DFT results

Crystal; Symmetry; Case; Theory; Remark; Work function [eV]
Ga2 Ti1; -; (001) slab, ~12 Å thick, outermost Ga replaced by Ge; HSE; -; 3.9
(101) tetragonal Pd4 Pt5 Rh1 surface; P4/mmm; 10.9 Å thick film; GGA-PBEsol; -; 5.1
(100) tetragonal Ag2 Ba1 In1 Mg1 surface; I-4m2; 9.0 Å thick film; GAM; -; 3.1
(11-20) rhombohedral Ge4 Ni1 Pd2 surface; R-3m; 3.9 Å thick film; HSE12s; -; 4.8
(110) tetragonal Al4 Co5 W1 surface; P4/mmm; 5.9 Å thick film; GGA-PBEsol; -; 4.9
AgAl3; Pmmn; (100) surface, 5.8 Å film; GGA-PBEsol; doubtful; 4.2
(0001) hexagonal Ag3 Mg1 surface; P63/mmc; 4.7 Å thick film; BEEF-vdW; doubtful; 4.2
(100) tetragonal In3 Ni1 surface; P42/mnm; 10.1 Å thick film; HSE; -; 4.1
(110) cubic Au1 Ti1 Zn2 surface; F-43m; 4.4 Å thick film; GGA-PBEsol; -; 4.5
triclinic Bi1 Se4 Te1; P-1; 2D sheet, 3L; HSE06+D3(BJ); -; 6.1
Rh4CoGa5; P4/mmm; (110) surface, 4.2 Å film; r²SCAN; doubtful; 4.8
(10-10) hexagonal As3 Ba1 Mn3 surface; P63/m; 15.0 Å thick film; EV93; doubtful; 2.8
(010) orthorhombic La1 Mg2 Pd1 surface; Cmcm; 10.4 Å thick film; optB88-vdW; -; 2.9
Zr4TiIn3; I4/mmm; (100) surface, 8.7 Å film; HSE; -; 3.8
(110) tetragonal Pd1 Ti5 surface; P4/mmm; 4.1 Å thick film; HSE12s; -; 4.0
MnFe2PdNi2; P4/mmm; (110) surface, 3.7 Å film; HSE; -; 4.3